Computed values

When anatase-phase TiO₂ (biaxially strained (001) film, ε = -2%, space group I41/amd) is calculated with HSE06 on r2SCAN+rVV10 geometries (remark: not checked against measurements), the computed E_gap is 3.90 eV.

We ran HISS on an O vacancy with added Cl near the interface of orthorhombic Hf0.5Zr0.5O2(100) on amorphous SiO2 (offset 0.7 Å from interface no. 1 toward the interior of the orthorhombic Hf₀.₅Zr₀.₅O₂) (remark: one site in one model; shallow levels aren't counted) and found that its stable charge q for EF at the VBM of orthorhombic Hf₀.₅Zr₀.₅O₂ is 1 e and its stable charge state with the Fermi level at the CBM of orthorhombic Hf₀.₅Zr₀.₅O₂ is -1 e.

When a surface Ir atom (bonded to O and 9 Ir, and to O of the adsorbate; 1.1 Å below the adsorbate-free surface's top heavy atom; one of 2 alike) beside adsorbed atomic O on Ir(111) surface with a 1/4 ML (2×2) oxygen overlayer in fcc hollow sites (coverage 0.98 × 10¹⁴ cm⁻²) is calculated with r2SCAN+rVV10, the d_Ir-O is 2.05 Å, the shortest Ir–Ir bond length is 2.65 Å, the largest bond length d(Ir–Ir) is 2.87 Å and the distance from surface Ir to the bonded O atom of the adsorbate is 2.04 Å.

When the reaction O-H* + O-WCl4* → (O)2WCl3* + HCl (later ligand exchange; following O-H* + WCl5 → O-WCl4* + HCl; the grafted W is bonded to one O and one OH of the surface) on amorphous SiO2 with 4.1 OH per nm² (1.45 nm² cell) is calculated with HSE06-D3(BJ)//r2SCAN+rVV10 (remark: r2SCAN+rVV10 missed its lab check on barriers; a higher saddle may lie on the way; a lower path may exist; one patch of a glass that a learned potential made), the forward activation energy is 0.71 eV, the energy barrier of the reverse surface reaction, from adsorbed products is 0.07 eV and the max(Ej − Ei) over all states i and later states j of the reaction path, including the desorbed state is 0.97 eV.

When a (100)-oriented TiO₂/SnO₂ superlattice in the rutile structure (1 and 1 cation planes in turn, stress-free, space group Cmm2, the ideal rutile cell's axes) is calculated with PBEsol on r2SCAN+rVV10 geometries (remark: this method missed its lab check), the optical dielectric constant ε_opt (E ∥ a) is 5.34, the relative permittivity at optical frequencies for E ∥ b is 5.34 and the high-frequency relative permittivity parallel to the c axis is 6.27.

When Al replacing Zn neighboring N replacing O in InGaZnO₄ [P2/m] (Ga and Zn ordered in rows, charge 0, on the O site with 2 Ga at 1.89 to 1.90 Å and 2 Zn at 1.99 to 2.34 Å, atom: N with 2 Ga at 1.89 Å, 1 Zn at 1.95 Å and 1 Al at 1.99 Å, part of the defect) is calculated with DFT (r2SCAN), the N Bader charge q (ground state) is -1.69 e.

When the reaction Sc* + 3 F* + Sn(acac)2(g) → Sc vacancy + ScF2(acac)(g) + SnF(acac)(g) at a top Sc atom (originally bonded to 6 F) on ScF3(100) at its sixfold site (1.62 nm² cell) is calculated with HSE06-D3(BJ)//r2SCAN+rVV10 (remark: r2SCAN+rVV10 missed its lab check on which materials etch; includes a rearrangement of the surface; the vacancy's form may be peculiar to r2SCAN+rVV10), the net reaction energy per atom removed is 3.91 eV.

We ran RPBE//r2SCAN+rVV10 on the reaction O-HfCl3* + OH → O-HfCl2(OH)* + Cl (ligand's substitution by a radical; following O-H* + HfCl4 → O-HfCl3* + HCl; the grafted Hf is bonded to two O and one OH of the surface) on hydroxylated m-HfO₂(1̄11) with 2.3 terminal and 2.3 bridging OH groups per nm² (periodic surface cell, 1.31 nm²) (remark: not checked against measurements) and found that its E_rxn (separated products vs. separated reactants) is -0.88 eV.

We ran PBEsol on r2SCAN+rVV10 geometries on a freestanding (111)-oriented Hf₀.₅Zr₀.₅O₂ thin film 3 cation layers thick, cut from the ferroelectric orthorhombic Pca2_1 phase (polar axis c, Hf and Zr in alternate planes, in-plane lattice relaxed, with areas as cut, bare) (remark: not checked against measurements) and found that its bulk energy difference ΔE, parent phase minus monoclinic (P21/c) phase is 55.2 meV per cation and its ΔE_vac (P+ surface minus P− surface) is -1.10 eV.

When the etch step (*N)SiF3 + H2O(g) + H2O(g) → *NH + H2O(g) + SiF3(OH)(g) (H2O breaking the last Si-N back bond, with a second H2O as the proton's relay; once the site has reacted with 2 HF; the site also has a dative bond) on β-Si₃N₄ (0001) slab with 6.0 surface NH₂ and 6.0 surface NH per square nanometer (1.50 nm^2 surface supercell) is calculated with ωB97M-V//r2SCAN+rVV10 (remark: r2SCAN+rVV10 missed its lab check on barriers; a higher saddle may lie on the way; other bonds change too; the by-product is still bonded; the reference surface relaxed to a lower form), the transition-state energy relative to the adsorbed products is 1.65 eV and the largest cumulative energy rise from any state to a later one on the reaction and desorption pathway is 1.37 eV.

When boron-doped bulk AlN in the graphite-like hexagonal phase (sheets held planar, 16.7% total doping on a cation basis, alternating doped and undoped sheets) (fully relaxed Al₄₀B₈N₄₈ supercell) is calculated with r2SCAN+rVV10 (remark: not checked against measurements), the a-axis lattice constant is 3.202 Å and the unit-cell parameter c is 4.225 Å.

When the Cu_Si defect 5.0 Å beneath the Ni/Si-terminated (010) surface of NiSi (lattice parameters b < a < c) is calculated with r2SCAN+rVV10 on rescaled rev-vdW-DF2 geometries (remark: the same calculation in rev-vdW-DF2 missed its lab check on pure metals), the E_f(Cu_Si) with respect to solid Cu and Si is 1.31 eV.

We ran ωB97X-D3(BJ) on the TS of the silylation Pt(CH₃)₂(CO)₂(g) + SiH₄(g) → Pt(SiH₃)(CH₃)(CO)₂(g) + CH₄(g) (reaction step 1 of 2 on the singlet potential energy surface) and found that its length of the Pt–C bond that is cleaved in the reaction is 2.10 Å, its Mayer bond index of the Pt-C bond that the reaction cleaves is 0.83, its length of the H–Si bond that is cleaved in the reaction is 1.70 Å, its Mayer bond index of the H-Si bond that the reaction cleaves is 0.63, its separation of the platinum and silicon atoms between which the reaction forms a bond is 2.55 Å and its Mayer bond order of the Pt–Si bond formed in the reaction is 0.40.

When the reaction Si-H* + SiHCl3 → Si-Cl* + SiH2Cl2 (ligand's swap with surface hydrogen) on Si(100)-2×1 fully terminated by H–Si–Si–H dimers (slab area 1.18 nm² per cell) is calculated with HSE06-D3(BJ)//r2SCAN+rVV10 with a CCSD(T) cluster correction (remark: not checked against measurements), the barrier height ΔE‡ referenced to the adsorbed reactant state is 1.84 eV, the ETS relative to the separated reactants is 1.42 eV, the reverse energy barrier from the product state before desorption is 1.75 eV and the overall barrier Eb (biggest climb from any state to a downstream state, up to and including desorption) is 1.84 eV.

We ran r2SCAN+rVV10 on Ag_3 on single-layer MoS₂ (most stable isomer not lying flat on the surface) (remark: the program warned about an electronic state) and found that its shortest Ag-Ag bond length in the cluster is 2.60 Å, its shortest distance to a surface S atom is 2.48 Å, its cluster net charge from Bader analysis is 0.48 e, its Σm_Hirshfeld over the cluster atoms (spin only) is 0.2 Bohr magnetons and its adhesion energy relative to the free cluster frozen in its supported geometry (positive = bound) is 1.88 eV.

When Ge replacing Se in 2H-MoSe₂ [P6₃/mmc] is calculated with hybrid DFT (HSE06), the ZPL energy for electron capture by the 0 charge state is 0.90 eV, the E_rel (e⁻ capture at q = 0) is 0.22 eV, the average phonon energy for electron capture in charge state 0 is 25 meV, the lower bound on the electron–phonon coupling strength (Huang–Rhys S) for electron capture at defect charge 0 is 9.1, the classical electron capture barrier for charge state 0 is 0.51 eV and the free-to-bound emission peak (radiative electron capture, initial q = 0) is 0.67 eV.